Ba$_3$Mg$_2$Ag$_4$Zn$_2$ (P$\bar{3}$m1); DFT (r2SCAN); formation energy: -0.16 eV/atom
Hf$_6$Pt$_7$Al$_{16}$ (Fm$\bar{3}$m); DFT (r2SCAN); formation energy: -0.95 eV/atom
Na$_2$H$_2$Se (C2/c); DFT (r2SCAN); formation energy: -0.73 eV/atom
SrPH (P2$_1$/m); DFT (r2SCAN); formation energy: -0.90 eV/atom